Simulation summary

Zr6ON5 (space group C2/m)
functional: r²SCAN
energy of formation: -2.06 eV/atom